Fe5Rh, (100) film, about 13 Å thick by HSE -> density of states within about 0.2 eV of the Fermi level 0.314 states/eV per atom, spin polarisation near the Fermi level -31.44 %, largest spin moment on one atom 3.361 μB
(010) orthorhombic WPt5 surface (Cmmm), 11.7 Å thick film by HSE -> density of states within about 0.2 eV of the Fermi level 0.638 states/eV per atom
orthorhombic OsOF3 (Cmcm), 2D sheet, 1-layer by r2SCAN+D3(BJ) (remark: doubtful: the average over energy may be far from the value at the Fermi level itself, and can even change the other way) -> density of states within about 0.2 eV of the Fermi level 0.163 states/eV per atom
(110) orthorhombic Ti3GaO surface (Cmcm), 5.9 Å thick film by SG4 -> density of states within about 0.2 eV of the Fermi level 1.040 states/eV per atom
(110) tetragonal LaRhP surface (I41md), 7.2 Å thick film by optB88-vdW -> density of states within about 0.2 eV of the Fermi level 0.479 states/eV per atom
ScCo4Sn2Ge4 (I-42m), (100) surface, 9.7 Å film by HSE -> density of states within about 0.2 eV of the Fermi level 0.200 states/eV per atom
LaGe (Cmcm), (100) surface, 11.3 Å film by r²SCAN -> density of states within about 0.2 eV of the Fermi level 0.762 states/eV per atom
Fe2Pd6Cu (Fmmm), (100) surface, 7.8 Å film by r²SCAN -> density of states within about 0.2 eV of the Fermi level 0.580 states/eV per atom, spin polarisation near the Fermi level -40.82 %, largest spin moment on one atom 3.512 μB
trigonal TaNbCN (P3m1) by GGA-PBEsol -> density of states within about 0.2 eV of the Fermi level 0.502 states/eV per atom, mean Fermi velocity 3.865 10⁵ m/s, shear modulus (Hill average) 194.6 GPa, Young's modulus (Hill average) 485.9 GPa, elastic constant C11 573.9 GPa, elastic constant C12 208.9 GPa
PuRu (Pm-3m), (110) surface, 7.0 Å film by LDA (remark: doubtful) -> density of states within about 0.2 eV of the Fermi level 3.129 states/eV per atom, spin polarisation near the Fermi level 72.81 %, largest spin moment on one atom 4.803 μB
(100) tetragonal Y3PSb2 surface (I4/mmm), 8.4 Å thick film by WC -> density of states within about 0.2 eV of the Fermi level 0.264 states/eV per atom
(0001) hexagonal NiSn3 surface (P63/m), 4.0 Å thick film by TM -> density of states within about 0.2 eV of the Fermi level 1.128 states/eV per atom
tetragonal Cu2SiSe4 (I-42m) by r2SCAN+SOC -> density of states within about 0.2 eV of the Fermi level 0.785 states/eV per atom
monoclinic Mn2Fe (C2/c) by r2SCAN+rVV10 -> density of states within about 0.2 eV of the Fermi level 1.022 states/eV per atom
LuRe2 (P63/mmc), (10-10) surface, 9.2 Å film by HSE -> density of states within about 0.2 eV of the Fermi level 0.424 states/eV per atom
Pt5Al (C2/m), (100) surface, 22.9 Å film by BEEF-vdW -> density of states within about 0.2 eV of the Fermi level 0.827 states/eV per atom